BaMg2N2 (space group P-3m1), at a pressure of 9 GPa by r2SCAN -> atomic volume 14.4 A^3/atom